First-principles data

## tetragonal LaMgCuGa2 (I-4m2, #119)
DFT-r2SCAN results
number of electrons in occupied 4s states per Ga atom: 1.3
occupied Ga 4s band centre relative to EF: -6.31 eV
number of electrons in occupied 4p states per Ga atom: 2.7
occupied Ga 4p band centre relative to EF: -1.99 eV

## orthorhombic YZrIn2 (Pmmm, #47)
DFT-r2SCAN results
number of electrons in occupied 5p states per In atom: 2.2
occupied In 5p band centre relative to EF: -2.47 eV

## Na2C2O4N8·3H2O (C2)
DFT-r2SCAN results
number of electrons in occupied 2p states per C atom: 2.0
centre of gravity of the occupied C 2p states with respect to the top of the valence band: -6.99 eV
number of electrons in occupied 2p states per O atom: 4.7
centre of gravity of the occupied O 2p states with respect to the top of the valence band: -3.90 eV
number of electrons in occupied 2p states per N atom: 2.9
centre of gravity of the occupied N 2p states with respect to the top of the valence band: -5.01 eV

## tetragonal Mg3Cu13 (P4mm, #99)
DFT-r2SCAN results
number of electrons in occupied 3d states per Cu atom: 9.8
occupied Cu 3d band centre relative to EF: -3.10 eV

## triclinic K4InPu3O12 (P-1, #2)
r²SCAN+U results
number of electrons in occupied 6d states per Pu atom: 1.6
centre of gravity of the occupied Pu 6d states with respect to the top of the valence band: -3.40 eV
number of electrons in occupied 5f states per Pu atom: 4.7
centre of gravity of the occupied Pu 5f states with respect to the top of the valence band: -1.93 eV
number of electrons in occupied 2p states per O atom: 4.6
centre of gravity of the occupied O 2p states with respect to the top of the valence band: -2.42 eV

## monoclinic C10H8CdCl4N2 (P21/c, #14)
r²SCAN+rVV10 results
number of electrons in occupied 2p states per N atom: 3.6
centre of gravity of the occupied N 2p states with respect to the top of the valence band: -3.93 eV
number of electrons in occupied 1s states per H atom: 0.7
centre of gravity of the occupied H 1s states with respect to the top of the valence band: -5.67 eV
number of electrons in occupied 4d states per Cd atom: 10
centre of gravity of the occupied Cd 4d states with respect to the top of the valence band: -6.23 eV

## monoclinic La3Cu3Ag (C2/m, #12)
DFT-r2SCAN results
number of electrons in occupied 4d states per Ag atom: 9.7
occupied Ag 4d band centre relative to EF: -5.55 eV

## Cr2NiPt5 (Pbam)
DFT-r2SCAN results
number of electrons in occupied 3d states per Cr atom: 4.9
occupied Cr 3d band centre relative to EF: -2.22 eV
number of electrons in occupied 3d states per Ni atom: 8.7
occupied Ni 3d band centre relative to EF: -2.29 eV
number of electrons in occupied 5d states per Pt atom: 9.0
occupied Pt 5d band centre relative to EF: -3.72 eV

## monoclinic WNi4Cu (C2/m, #12)
DFT-r2SCAN results
number of electrons in occupied 5d states per W atom: 5.1
occupied W 5d band centre relative to EF: -3.40 eV
number of electrons in occupied 3d states per Ni atom: 8.8
occupied Ni 3d band centre relative to EF: -2.02 eV
number of electrons in occupied 3d states per Cu atom: 9.7
occupied Cu 3d band centre relative to EF: -3.26 eV

## trigonal YbCrTeO6 (P-31c, #163)
r²SCAN+U results
number of electrons in occupied 5s states per Te atom: 0.7
centre of gravity of the occupied Te 5s states with respect to the top of the valence band: -9.98 eV
number of electrons in occupied 5p states per Te atom: 1.2
centre of gravity of the occupied Te 5p states with respect to the top of the valence band: -6.17 eV
number of electrons in occupied 2p states per O atom: 5.0
centre of gravity of the occupied O 2p states with respect to the top of the valence band: -3.26 eV

## tetragonal Zn2InGa6 (P4/mmm, #123)
DFT-r2SCAN results
number of electrons in occupied 4s states per Ga atom: 1.2
occupied Ga 4s band centre relative to EF: -5.49 eV
number of electrons in occupied 4p states per Ga atom: 2.0
occupied Ga 4p band centre relative to EF: -4.26 eV

## tetragonal Nb2Ni2In (P4/mbm, #127)
DFT-r2SCAN results
number of electrons in occupied 5p states per In atom: 2.4
occupied In 5p band centre relative to EF: -3.51 eV